Computed values

## Cs4Ca2TeS3 [Cm]
HSE06 results
maximum phonon frequency at Γ (simulation cell): 294.8 cm^-1
ΔE_mix vs. Ibam Cs₂CaTe₂ and Ibam Cs₂CaS₂: 4.763 meV/atom

## Nb2NiSi2 [Immm]
PBEsol results
lowest optical phonon frequency at Γ (imaginary shown as negative): 122.2 cm^-1

## intermetallic ZrNbAl₄ [F-43m, cubic]
PET-OMat-S (machine-learned potential) results
lowest optical phonon frequency at Γ (imaginary shown as negative): 137.1 cm^-1

## hafnium zirconium silver nitride Hf₂ZrAgN [P4/mmm, tetragonal]
r2SCAN results
lattice parameter a: 4.404 Å
cell parameter along the c axis: 4.465 Å
mass density: 10.93 g cm⁻³
mean NN distance: 2.391 Å